DFT results

| Formula | Symmetry | Case | Theory | Result |
|---|---|---|---|---|
| BaTaRhO6 | P312 | (11-20) surface, 5.3 Å thick | LDA | computed E_gap 0.25 eV |
| Hf2MoRu | P4/mmm | (110) surface, 9.1 Å film | PBEsol | workfunction 4.34 eV |